Computed values

Q: What does r2SCAN+rVV10 give for a single sulfur vacancy in a freestanding 2H-WS2 monolayer at a biaxial tensile strain of 2% (remark: not checked against measurements)?
A: The E_f (q = 0) vs. α-S is 3.44 eV, the E^f(q = 0) at the W-rich limit is 2.19 eV and the E^f(q = 0) at the S-rich limit is 3.44 eV.